compound; symmetry; case; method; surface energy γ [J m⁻²]
AcSn3; P63/mmc; (10-10) facet; r²SCAN; 0.6